Crystal	Symmetry	System	experimental value	Theory	Result
zinc-blende boron phosphide	-	-	a = 4.538 Å (zincblende, 298 K), density = 2.97 g/cm³ (sphalerite, theoretical (X-ray) density)	DFT (PBEsol)	lattice constant a 4.521 Å; density 3.003 g/cm³; mean distance to the nearest neighbour 1.958 Å; shortest distance between two atoms 1.958 Å
W₂MoGe₂Si₄	Cm, no. 8	aluminum dopant on a germanium site (Al(Ge)) (next to 1 Mo, 5 Si and 4 W), 1-in-6 replacement	-	DFT (PBE)	lattice constant a 12.65 Å; lattice constant b 3.258 Å; lattice constant c 8.029 Å; mean distance from the doped site to its 10 nearest neighbours 2.681 Å; change in volume per atom -0.094 %